Relaxed structures from a DFT study of the ligand transfer F* + SnCl4 → Cl* + SnFCl3, which hands Cl to a top Zr atom (originally bonded to 6 F) on β-ZrF4(-111)

They can include metastable forms and reference structures, such as a clean host or a free molecule. Learned potentials proposed many of the starting structures, and made any amorphous part.

A slab (Cl4F108SnZr27), relaxed in r2SCAN+rVV10 with the first 40 atoms held:
140
Lattice="12.5928 0 0 -5.6259 14.2797 0 0 0 27.5" pbc="T T F"
F 6.562 5.092 6
F 6.148 13.282 6.017
F -0.37 8.184 6.238
F 1.135 10.67 6.421
F 6.27 8.835 6.526
F -0.159 4.394 6.559
F 0.443 13.901 6.705
F 3.51 0.959 6.776
F 0.489 1.557 6.794
F 4.364 11.042 6.801
F -3.847 11.376 6.829
F 8.179 2.036 6.931
F 2.119 6.652 6.933
F -2.265 6.295 7.135
F 5.268 2.695 7.272
Zr 12.093 0.12 7.498
Zr 0.02 9.569 7.461
F -1.667 10.677 7.642
F 10.385 1.208 7.726
Zr 5.885 4.556 7.659
F 4.163 5.598 7.713
Zr 5.387 9.849 7.846
Zr 4.942 0.502 7.925
Zr -1.109 5.087 8.024
F 9.955 3.728 8.215
F 3.912 8.376 8.154
F -2.123 13.208 8.306
F -4.617 13.315 8.34
F 6.993 10.913 8.529
F 7.528 3.866 8.616
F 1.436 8.527 8.563
Zr -3.421 11.593 8.655
F 5.202 13.104 8.728
Zr 8.681 2.07 8.759
F 0.542 6.084 8.799
Zr 2.582 6.747 8.757
F -1.248 8.412 8.835
F 6.688 1.378 8.873
F 6.454 6.139 8.859
F 0.396 10.797 9.154
F 6.28 8.594 9.333
F -0.283 3.621 9.378
F -3.406 9.604 9.398
F 8.811 0.096 9.463
F -0.176 0.949 9.478
F 4.401 10.834 9.536
F 0.052 13.414 9.466
F 4.045 1.559 9.573
F 5.013 3.987 9.57
F 2.644 4.788 9.679
F -1.962 6.072 9.757
F 4.334 6.816 10.07
F 8.294 7.265 10.134
F 10.353 2.157 10.181
F -1.765 11.545 10.173
F 2.149 12.14 10.179
F 1.728 2.489 10.364
Zr -2.415 7.992 10.416
Zr 4.073 12.693 10.38
F -4.276 12.042 10.612
Zr 6.252 7.136 10.715
F 7.936 2.637 10.808
Zr 3.613 3.166 10.763
F 1.866 7.271 10.798
Zr 0.132 11.918 10.836
Zr -0.318 2.31 10.962
F -0.484 7.883 11.141
F 5.953 12.781 11.118
F 6.817 5.162 11.218
F 0.786 9.947 11.433
F 5.635 8.973 11.599
F 5.587 2.812 11.654
F -0.859 4.251 11.727
F -2.529 9.365 11.831
F -0.489 13.798 11.85
F 0.304 0.485 11.876
F 3.726 14.07 11.899
F 4.013 11.328 11.991
F 9.228 4.304 12.137
F 3.51 4.612 12.147
F -2.548 6.71 12.132
F 3.452 1.715 12.198
F 3.113 8.954 12.177
F -3.102 13.621 12.313
F 5.062 6.632 12.405
F 7.459 7.403 12.41
F 10.878 1.933 12.527
Zr 7.282 3.626 12.489
Zr 1.072 8.19 12.49
F -1.007 11.435 12.531
F 1.442 12.143 12.489
Zr 7.558 12.769 12.515
F 0.921 2.795 12.641
F 6.296 11.135 13.098
F -3.756 11.183 13.087
F -0.127 6.512 13.162
Zr -1.764 5.159 13.33
F 2.336 6.688 13.328
Zr 4.725 9.734 13.258
F 8.16 2.009 13.412
Zr 4.105 0.045 13.527
F -0.716 8.902 13.544
F 5.581 13.563 13.585
F 5.54 4.239 13.656
F 7.78 5.19 13.84
Zr 9.899 0.715 13.871
F 1.599 9.709 13.91
Zr 4.064 5.752 14.023
Zr -2.104 10.395 14.007
F 9.108 8.758 14.106
F 5.112 1.516 14.219
F 6.444 8.898 14.236
F 4.098 8.125 14.284
F -4.713 13.263 14.316
F 2.895 13.485 14.286
F 10.111 3.707 14.392
F 2.757 4.041 14.424
F -0.09 4.362 14.434
F 0.265 13.389 14.368
F 2.495 1.154 14.523
Zr 7.782 7.241 14.509
F 3.657 10.958 14.493
F -2.129 12.649 14.484
F 9.793 6.378 14.638
Zr 1.592 11.779 14.556
F -0.47 1.571 14.68
Zr 1.152 2.712 14.741
F 5.89 6.432 14.854
F -0.243 10.973 14.953
F 9.693 1.111 15.688
F 3.539 6.003 15.835
F -2.594 10.376 15.819
Cl 0.704 7.432 16.078
F 7.886 7.47 16.364
F 1.909 11.907 16.401
F 1.238 2.931 16.605
Cl 4.052 8.78 17.394
Sn 2.161 7.569 17.883
Cl 2.569 5.506 18.782
Cl 1.003 8.796 19.445

A slab (Cl4F108SnZr27), relaxed in r2SCAN+rVV10 with the first 40 atoms held:
140
Lattice="12.5928 0 0 -5.6259 14.2797 0 0 0 27.5" pbc="T T F"
F 6.562 5.092 6
F 6.148 13.282 6.017
F -0.37 8.184 6.238
F 1.135 10.67 6.421
F 6.27 8.835 6.526
F -0.159 4.394 6.559
F 0.443 13.901 6.705
F 3.51 0.959 6.776
F 0.489 1.557 6.794
F 4.364 11.042 6.801
F -3.847 11.376 6.829
F 8.179 2.036 6.931
F 2.119 6.652 6.933
F -2.265 6.295 7.135
F 5.268 2.695 7.272
Zr 12.093 0.12 7.498
Zr 0.02 9.569 7.461
F -1.667 10.677 7.642
F 10.385 1.208 7.726
Zr 5.885 4.556 7.659
F 4.163 5.598 7.713
Zr 5.387 9.849 7.846
Zr 4.942 0.502 7.925
Zr -1.109 5.087 8.024
F 9.955 3.728 8.215
F 3.912 8.376 8.154
F -2.123 13.208 8.306
F -4.617 13.315 8.34
F 6.993 10.913 8.529
F 7.528 3.866 8.616
F 1.436 8.527 8.563
Zr -3.421 11.593 8.655
F 5.202 13.104 8.728
Zr 8.681 2.07 8.759
F 0.542 6.084 8.799
Zr 2.582 6.747 8.757
F -1.248 8.412 8.835
F 6.688 1.378 8.873
F 6.454 6.139 8.859
F 0.396 10.797 9.154
F 6.279 8.591 9.33
F -0.279 3.618 9.371
F -3.406 9.606 9.4
F 8.812 0.097 9.466
F -0.169 0.944 9.479
F 4.401 10.834 9.534
F 0.052 13.417 9.468
F 4.043 1.561 9.573
F 5.014 3.986 9.57
F 2.645 4.788 9.679
F -1.959 6.074 9.758
F 4.332 6.815 10.073
F 8.295 7.266 10.128
F 10.356 2.157 10.17
F -1.764 11.546 10.169
F 2.15 12.143 10.178
F 1.729 2.492 10.372
Zr -2.417 7.993 10.415
Zr 4.076 12.693 10.384
F -4.276 12.046 10.621
Zr 6.248 7.14 10.719
F 7.938 2.643 10.799
Zr 3.617 3.168 10.766
F 1.87 7.258 10.806
Zr 0.135 11.918 10.832
Zr -0.319 2.308 10.957
F -0.482 7.89 11.144
F 5.957 12.773 11.12
F 6.797 5.163 11.221
F 0.814 9.947 11.43
F 5.645 8.983 11.595
F 5.589 2.807 11.654
F -0.847 4.26 11.717
F -2.532 9.362 11.835
F 0.287 0.48 11.884
F -0.503 13.788 11.853
F 3.746 14.077 11.899
F 4.009 11.326 11.989
F 9.23 4.316 12.12
F 3.506 4.617 12.149
F -2.539 6.715 12.13
F 3.456 1.713 12.2
F 3.129 8.936 12.184
F -3.115 13.627 12.322
F 5.051 6.663 12.422
F 7.474 7.386 12.4
F 10.863 1.948 12.508
Zr 7.287 3.626 12.483
Zr 1.081 8.193 12.486
F -0.996 11.404 12.514
F 1.442 12.149 12.489
Zr 7.553 12.765 12.526
F 0.904 2.782 12.643
F 6.297 11.136 13.093
F -3.763 11.178 13.096
F -0.118 6.518 13.183
Zr -1.758 5.16 13.318
Zr 4.73 9.73 13.264
F 8.159 2.006 13.387
F 2.334 6.719 13.388
Zr 4.1 0.047 13.53
F -0.709 8.897 13.554
F 5.585 13.555 13.602
F 5.544 4.233 13.655
F 7.788 5.181 13.84
Zr 9.916 0.729 13.873
F 1.605 9.681 13.927
Zr 4.067 5.736 14.04
Zr -2.097 10.391 14
F 9.113 8.762 14.116
F 5.085 1.521 14.243
F 6.461 8.874 14.191
F -4.71 13.265 14.338
F 2.908 13.498 14.279
F 10.107 3.711 14.375
F 2.725 4.013 14.414
F -0.096 4.358 14.441
F 4.102 8.179 14.354
F -2.119 12.614 14.444
F 0.264 13.401 14.364
F 2.47 1.141 14.512
Zr 7.791 7.232 14.502
F 3.651 10.97 14.486
F 9.803 6.377 14.631
Zr 1.606 11.791 14.552
F -0.524 1.571 14.654
Zr 1.132 2.694 14.741
F 5.901 6.434 14.845
F -0.221 10.981 14.937
F 9.598 1.204 15.655
F 3.582 5.929 15.842
F -2.521 10.348 15.834
F 7.899 7.462 16.357
Cl 6.943 10.873 16.367
F 1.917 11.967 16.394
F 1.201 2.876 16.609
Cl -2.882 13.421 17.365
Cl 11.717 0.022 17.494
Sn 7.601 12.595 17.747
Cl 7.544 11.806 19.9

A slab (Cl4F108SnZr27), relaxed in r2SCAN+rVV10 with the first 40 atoms held:
140
Lattice="12.5928 0 0 -5.6259 14.2797 0 0 0 27.5" pbc="T T F"
F 6.562 5.092 6
F 6.148 13.282 6.017
F -0.37 8.184 6.238
F 1.135 10.67 6.421
F 6.27 8.835 6.526
F -0.159 4.394 6.559
F 0.443 13.901 6.705
F 3.51 0.959 6.776
F 0.489 1.557 6.794
F 4.364 11.042 6.801
F -3.847 11.376 6.829
F 8.179 2.036 6.931
F 2.119 6.652 6.933
F -2.265 6.295 7.135
F 5.268 2.695 7.272
Zr 12.093 0.12 7.498
Zr 0.02 9.569 7.461
F -1.667 10.677 7.642
F 10.385 1.208 7.726
Zr 5.885 4.556 7.659
F 4.163 5.598 7.713
Zr 5.387 9.849 7.846
Zr 4.942 0.502 7.925
Zr -1.109 5.087 8.024
F 9.955 3.728 8.215
F 3.912 8.376 8.154
F -2.123 13.208 8.306
F -4.617 13.315 8.34
F 6.993 10.913 8.529
F 7.528 3.866 8.616
F 1.436 8.527 8.563
Zr -3.421 11.593 8.655
F 5.202 13.104 8.728
Zr 8.681 2.07 8.759
F 0.542 6.084 8.799
Zr 2.582 6.747 8.757
F -1.248 8.412 8.835
F 6.688 1.378 8.873
F 6.454 6.139 8.859
F 0.396 10.797 9.154
F 6.261 8.591 9.349
F -0.288 3.628 9.385
F -3.402 9.604 9.403
F 8.804 0.095 9.45
F -0.167 0.955 9.475
F 4.399 10.836 9.531
F 0.05 13.416 9.464
F 4.027 1.553 9.567
F 5.01 3.983 9.563
F 2.648 4.79 9.689
F -1.971 6.074 9.757
F 4.327 6.805 10.087
F 10.354 2.151 10.174
F 8.285 7.28 10.159
F -1.767 11.544 10.17
F 2.143 12.145 10.177
F 1.722 2.501 10.384
Zr -2.412 7.992 10.42
Zr 4.069 12.7 10.377
F -4.276 12.039 10.61
Zr 6.231 7.135 10.734
F 7.957 2.643 10.795
Zr 3.619 3.156 10.759
F 1.873 7.271 10.796
Zr 0.13 11.919 10.835
Zr -0.327 2.309 10.964
F 5.954 12.772 11.114
F 6.774 5.159 11.214
F -0.478 7.874 11.155
F 0.79 9.946 11.438
F 5.602 2.781 11.62
F 5.636 8.957 11.628
F -0.86 4.257 11.738
F -2.525 9.364 11.841
F -0.5 13.796 11.845
F 0.289 0.482 11.874
F 3.732 14.085 11.883
F 4.003 11.35 11.979
F 9.214 4.346 12.134
F -2.526 6.72 12.142
F 3.453 1.715 12.196
F 3.496 4.581 12.175
F 3.121 8.962 12.179
F -3.108 13.621 12.304
F 7.439 7.355 12.419
F 10.865 1.939 12.519
Zr 7.292 3.624 12.47
F 4.997 6.626 12.475
Zr 1.098 8.191 12.493
F -1.012 11.43 12.527
F 1.432 12.147 12.489
Zr 7.556 12.768 12.511
F 0.889 2.774 12.661
F -3.761 11.179 13.089
F 6.304 11.155 13.118
F -0.088 6.504 13.207
Zr -1.757 5.17 13.341
F 2.406 6.735 13.342
Zr 4.716 9.777 13.27
F 8.15 2.012 13.4
Zr 4.096 0.039 13.525
F 5.558 4.195 13.591
F -0.71 8.889 13.559
F 5.557 13.56 13.588
Zr 9.89 0.724 13.878
F 7.741 5.19 13.862
F 1.595 9.697 13.93
Zr -2.106 10.381 13.997
Zr 4.059 5.632 14.062
F 9.106 8.731 14.113
F 5.069 1.523 14.243
F 6.475 8.887 14.222
F -4.724 13.281 14.309
F 2.854 13.532 14.263
F 10.093 3.701 14.366
F 2.643 4.058 14.421
F 4.066 8.393 14.448
F 0.243 13.402 14.354
F 2.461 1.15 14.499
F -0.119 4.34 14.483
Zr 7.753 7.236 14.519
F 3.628 11.061 14.466
F -2.143 12.646 14.478
F 9.778 6.364 14.639
Zr 1.584 11.797 14.555
F -0.545 1.546 14.692
Zr 1.094 2.663 14.755
F 5.806 6.452 14.86
F -0.25 10.978 14.944
F 9.651 1.124 15.691
F 3.265 6.274 15.737
F -2.598 10.364 15.81
F 7.869 7.393 16.38
F 1.873 12 16.396
Cl 4.818 4.019 16.459
F 1.277 2.794 16.621
Sn 3.813 5.57 17.956
Cl 4.898 7.591 17.978
Cl 1.521 5.669 18.085
Cl 4.426 4.534 19.929

A slab (Cl4F108SnZr27), relaxed in r2SCAN+rVV10 with the first 40 atoms held:
140
Lattice="12.5928 0 0 -5.6259 14.2797 0 0 0 27.5" pbc="T T F"
F 6.562 5.092 6
F 6.148 13.282 6.017
F -0.37 8.184 6.238
F 1.135 10.67 6.421
F 6.27 8.835 6.526
F -0.159 4.394 6.559
F 0.443 13.901 6.705
F 3.51 0.959 6.776
F 0.489 1.557 6.794
F 4.364 11.042 6.801
F -3.847 11.376 6.829
F 8.179 2.036 6.931
F 2.119 6.652 6.933
F -2.265 6.295 7.135
F 5.268 2.695 7.272
Zr 12.093 0.12 7.498
Zr 0.02 9.569 7.461
F -1.667 10.677 7.642
F 10.385 1.208 7.726
Zr 5.885 4.556 7.659
F 4.163 5.598 7.713
Zr 5.387 9.849 7.846
Zr 4.942 0.502 7.925
Zr -1.109 5.087 8.024
F 9.955 3.728 8.215
F 3.912 8.376 8.154
F -2.123 13.208 8.306
F -4.617 13.315 8.34
F 6.993 10.913 8.529
F 7.528 3.866 8.616
F 1.436 8.527 8.563
Zr -3.421 11.593 8.655
F 5.202 13.104 8.728
Zr 8.681 2.07 8.759
F 0.542 6.084 8.799
Zr 2.582 6.747 8.757
F -1.248 8.412 8.835
F 6.688 1.378 8.873
F 6.454 6.139 8.859
F 0.396 10.797 9.154
F 6.28 8.594 9.333
F -0.283 3.621 9.378
F -3.406 9.604 9.398
F 8.811 0.096 9.463
F -0.176 0.949 9.478
F 4.401 10.834 9.536
F 0.052 13.414 9.466
F 4.045 1.559 9.573
F 5.013 3.987 9.57
F 2.644 4.788 9.679
F -1.962 6.072 9.757
F 4.334 6.816 10.07
F 8.294 7.265 10.134
F 10.353 2.157 10.181
F -1.765 11.545 10.173
F 2.149 12.14 10.179
F 1.728 2.489 10.364
Zr -2.415 7.992 10.416
Zr 4.073 12.693 10.38
F -4.276 12.042 10.612
Zr 6.252 7.136 10.715
F 7.936 2.637 10.808
Zr 3.613 3.166 10.763
F 1.866 7.271 10.797
Zr 0.132 11.918 10.836
Zr -0.318 2.31 10.962
F -0.484 7.883 11.141
F 5.953 12.781 11.118
F 6.817 5.162 11.218
F 0.786 9.946 11.433
F 5.635 8.973 11.599
F 5.587 2.812 11.654
F -0.859 4.251 11.727
F -2.529 9.365 11.831
F -0.489 13.798 11.85
F 0.304 0.485 11.876
F 3.726 14.07 11.899
F 4.014 11.328 11.991
F 9.228 4.304 12.137
F 3.51 4.612 12.147
F -2.548 6.71 12.132
F 3.452 1.715 12.198
F 3.113 8.953 12.177
F -3.101 13.621 12.313
F 5.063 6.632 12.405
F 7.459 7.404 12.41
F 10.878 1.933 12.527
Zr 7.282 3.626 12.489
Zr 1.072 8.189 12.49
F -1.007 11.434 12.531
F 1.442 12.143 12.489
Zr 7.558 12.769 12.515
F 0.921 2.795 12.641
F 6.296 11.135 13.097
F -3.756 11.183 13.087
F -0.127 6.512 13.163
Zr -1.764 5.159 13.33
F 2.336 6.688 13.327
Zr 4.725 9.733 13.258
F 8.16 2.009 13.412
Zr 4.105 0.045 13.527
F -0.716 8.902 13.544
F 5.582 13.563 13.585
F 5.54 4.239 13.656
F 7.78 5.19 13.84
Zr 9.899 0.715 13.871
F 1.599 9.71 13.909
Zr 4.064 5.752 14.023
Zr -2.104 10.395 14.007
F 9.108 8.758 14.106
F 5.113 1.516 14.219
F 6.444 8.898 14.236
F 4.098 8.124 14.283
F -4.713 13.263 14.316
F 2.895 13.485 14.286
F 10.111 3.707 14.392
F 2.757 4.041 14.424
F -0.09 4.362 14.434
F 0.265 13.389 14.368
F 2.495 1.154 14.523
Zr 7.782 7.241 14.509
F 3.657 10.957 14.493
F -2.129 12.649 14.484
F 9.793 6.379 14.638
Zr 1.592 11.778 14.556
F -0.47 1.571 14.68
Zr 1.153 2.712 14.741
F 5.891 6.432 14.854
F -0.243 10.973 14.953
F 9.694 1.111 15.687
F 3.539 6.003 15.835
F -2.593 10.376 15.819
Cl 0.706 7.437 16.076
F 7.886 7.471 16.364
F 1.91 11.906 16.401
F 1.239 2.932 16.605
Cl 4.056 8.783 17.39
Sn 2.163 7.576 17.881
Cl 2.569 5.515 18.785
Cl 1.006 8.808 19.438

A slab (Cl4F108SnZr27), relaxed in r2SCAN+rVV10 with the first 40 atoms held:
140
Lattice="12.5928 0 0 -5.6259 14.2797 0 0 0 27.5" pbc="T T F"
F 6.562 5.092 6
F 6.148 13.282 6.017
F -0.37 8.184 6.238
F 1.135 10.67 6.421
F 6.27 8.835 6.526
F -0.159 4.394 6.559
F 0.443 13.901 6.705
F 3.51 0.959 6.776
F 0.489 1.557 6.794
F 4.364 11.042 6.801
F -3.847 11.376 6.829
F 8.179 2.036 6.931
F 2.119 6.652 6.933
F -2.265 6.295 7.135
F 5.268 2.695 7.272
Zr 12.093 0.12 7.498
Zr 0.02 9.569 7.461
F -1.667 10.677 7.642
F 10.385 1.208 7.726
Zr 5.885 4.556 7.659
F 4.163 5.598 7.713
Zr 5.387 9.849 7.846
Zr 4.942 0.502 7.925
Zr -1.109 5.087 8.024
F 9.955 3.728 8.215
F 3.912 8.376 8.154
F -2.123 13.208 8.306
F -4.617 13.315 8.34
F 6.993 10.913 8.529
F 7.528 3.866 8.616
F 1.436 8.527 8.563
Zr -3.421 11.593 8.655
F 5.202 13.104 8.728
Zr 8.681 2.07 8.759
F 0.542 6.084 8.799
Zr 2.582 6.747 8.757
F -1.248 8.412 8.835
F 6.688 1.378 8.873
F 6.454 6.139 8.859
F 0.396 10.797 9.154
F 6.279 8.591 9.33
F -0.279 3.618 9.371
F -3.406 9.606 9.4
F 8.812 0.097 9.466
F -0.17 0.944 9.479
F 4.401 10.835 9.534
F 0.052 13.417 9.468
F 4.043 1.561 9.573
F 5.014 3.986 9.57
F 2.645 4.788 9.679
F -1.959 6.074 9.758
F 4.332 6.814 10.073
F 8.295 7.266 10.128
F 10.356 2.158 10.17
F -1.765 11.546 10.169
F 2.149 12.143 10.178
F 1.729 2.491 10.372
Zr -2.417 7.993 10.415
Zr 4.076 12.693 10.384
F -4.276 12.045 10.621
Zr 6.248 7.14 10.719
F 7.938 2.643 10.799
Zr 3.616 3.168 10.766
F 1.87 7.258 10.806
Zr 0.135 11.918 10.832
Zr -0.319 2.309 10.957
F -0.482 7.89 11.144
F 5.957 12.774 11.121
F 6.797 5.164 11.221
F 0.814 9.947 11.43
F 5.645 8.982 11.595
F 5.589 2.807 11.654
F -0.847 4.26 11.717
F -2.531 9.362 11.835
F 0.288 0.481 11.884
F -0.503 13.789 11.853
F 3.746 14.077 11.899
F 4.009 11.326 11.989
F 9.229 4.316 12.121
F 3.506 4.617 12.149
F -2.539 6.715 12.131
F 3.455 1.713 12.2
F 3.129 8.936 12.184
F -3.115 13.626 12.322
F 5.051 6.663 12.422
F 7.474 7.386 12.4
F 10.863 1.948 12.507
Zr 7.287 3.626 12.483
Zr 1.081 8.193 12.486
F -0.996 11.405 12.515
F 1.442 12.149 12.489
Zr 7.553 12.765 12.526
F 0.905 2.783 12.643
F 6.297 11.135 13.093
F -3.763 11.178 13.096
F -0.118 6.519 13.184
Zr -1.759 5.16 13.319
Zr 4.729 9.73 13.264
F 8.159 2.007 13.388
F 2.334 6.719 13.387
Zr 4.1 0.047 13.53
F -0.709 8.898 13.554
F 5.585 13.555 13.602
F 5.543 4.232 13.655
F 7.788 5.181 13.84
Zr 9.916 0.729 13.872
F 1.605 9.682 13.927
Zr 4.067 5.736 14.04
Zr -2.097 10.391 14
F 9.114 8.762 14.115
F 5.083 1.521 14.245
F 6.461 8.874 14.191
F -4.71 13.263 14.339
F 2.907 13.498 14.279
F 10.107 3.712 14.375
F 2.725 4.012 14.414
F -0.095 4.358 14.441
F 4.102 8.179 14.354
F -2.119 12.614 14.444
F 0.264 13.401 14.364
F 2.469 1.141 14.511
Zr 7.791 7.233 14.502
F 3.651 10.971 14.486
F 9.802 6.377 14.631
Zr 1.606 11.791 14.553
F -0.524 1.571 14.654
Zr 1.132 2.695 14.741
F 5.901 6.433 14.846
F -0.221 10.981 14.938
F 9.599 1.203 15.656
F 3.58 5.929 15.841
F -2.524 10.349 15.834
F 7.899 7.464 16.357
Cl 6.934 10.875 16.371
F 1.918 11.966 16.394
F 1.201 2.876 16.609
Cl -2.886 13.418 17.365
Cl 11.715 0.024 17.501
Sn 7.597 12.595 17.751
Cl 7.543 11.804 19.904

A slab (Cl4F108SnZr27), relaxed in r2SCAN+rVV10 with the first 40 atoms held:
140
Lattice="12.5928 0 0 -5.6259 14.2797 0 0 0 27.5" pbc="T T F"
F 6.562 5.092 6
F 6.148 13.282 6.017
F -0.37 8.184 6.238
F 1.135 10.67 6.421
F 6.27 8.835 6.526
F -0.159 4.394 6.559
F 0.443 13.901 6.705
F 3.51 0.959 6.776
F 0.489 1.557 6.794
F 4.364 11.042 6.801
F -3.847 11.376 6.829
F 8.179 2.036 6.931
F 2.119 6.652 6.933
F -2.265 6.295 7.135
F 5.268 2.695 7.272
Zr 12.093 0.12 7.498
Zr 0.02 9.569 7.461
F -1.667 10.677 7.642
F 10.385 1.208 7.726
Zr 5.885 4.556 7.659
F 4.163 5.598 7.713
Zr 5.387 9.849 7.846
Zr 4.942 0.502 7.925
Zr -1.109 5.087 8.024
F 9.955 3.728 8.215
F 3.912 8.376 8.154
F -2.123 13.208 8.306
F -4.617 13.315 8.34
F 6.993 10.913 8.529
F 7.528 3.866 8.616
F 1.436 8.527 8.563
Zr -3.421 11.593 8.655
F 5.202 13.104 8.728
Zr 8.681 2.07 8.759
F 0.542 6.084 8.799
Zr 2.582 6.747 8.757
F -1.248 8.412 8.835
F 6.688 1.378 8.873
F 6.454 6.139 8.859
F 0.396 10.797 9.154
F 6.277 8.593 9.333
F -0.287 3.621 9.377
F -3.406 9.604 9.398
F 8.811 0.096 9.462
F -0.175 0.95 9.478
F 4.398 10.833 9.534
F 0.054 13.412 9.461
F 4.04 1.568 9.565
F 5.012 3.993 9.566
F 2.64 4.791 9.672
F -1.963 6.071 9.757
F 4.332 6.815 10.073
F 8.293 7.266 10.134
F 10.352 2.156 10.183
F -1.765 11.545 10.173
F 2.147 12.141 10.182
F 1.722 2.502 10.372
Zr -2.417 7.99 10.416
Zr 4.074 12.693 10.381
F -4.276 12.041 10.61
Zr 6.247 7.139 10.72
F 7.933 2.637 10.809
Zr 3.614 3.174 10.762
F 1.87 7.262 10.81
Zr 0.132 11.918 10.834
Zr -0.319 2.31 10.963
F -0.484 7.874 11.145
F 5.955 12.78 11.116
F 6.807 5.167 11.227
F 0.791 9.944 11.437
F 5.584 2.823 11.644
F 5.644 8.986 11.598
F -0.849 4.256 11.726
F -2.523 9.364 11.828
F -0.485 13.791 11.839
F 0.307 0.484 11.872
F 3.73 14.072 11.895
F 4.016 11.328 11.989
F 9.23 4.3 12.136
F 3.51 4.629 12.138
F -2.544 6.706 12.132
F 3.45 1.713 12.18
F 3.118 8.948 12.194
F -3.094 13.617 12.305
F 5.052 6.667 12.421
F 7.465 7.403 12.406
F 10.882 1.935 12.531
Zr 7.279 3.623 12.49
Zr 1.072 8.19 12.49
F -1.003 11.432 12.531
F 1.443 12.133 12.493
Zr 7.561 12.769 12.51
F 0.914 2.785 12.653
F 6.296 11.146 13.108
F -3.757 11.182 13.083
F -0.126 6.522 13.195
Zr -1.762 5.154 13.33
Zr 4.733 9.733 13.264
F 8.165 2.01 13.413
F 2.329 6.723 13.391
Zr 4.113 0.049 13.515
F -0.718 8.904 13.555
F 5.583 13.569 13.585
F 5.541 4.239 13.659
F 7.784 5.186 13.838
Zr 9.896 0.715 13.872
F 1.591 9.679 13.94
Zr 4.066 5.743 14.041
Zr -2.105 10.401 14.007
F 5.175 1.521 14.122
F 9.121 8.758 14.104
F 6.466 8.903 14.223
F 4.106 8.178 14.349
F -4.708 13.27 14.308
F 2.891 13.49 14.277
F 10.11 3.706 14.394
F 2.741 4.027 14.398
F -0.089 4.353 14.43
F 0.261 13.386 14.367
F 2.515 1.164 14.496
Zr 7.79 7.24 14.504
F 3.646 10.966 14.486
F -2.127 12.652 14.479
F 9.799 6.375 14.638
Zr 1.59 11.778 14.557
F -0.469 1.568 14.688
Zr 1.155 2.7 14.742
F 5.903 6.443 14.845
F -0.243 10.973 14.96
F 9.699 1.104 15.692
F 3.583 5.937 15.844
F -2.601 10.388 15.819
F 7.905 7.47 16.359
F 1.91 11.956 16.396
F 1.205 3.025 16.607
Cl 4.285 2.22 17.146
Cl -4.273 14.205 17.319
Sn 2.758 1.244 18.579
Cl 1.641 2.786 19.847
Cl -1.685 14.146 19.984
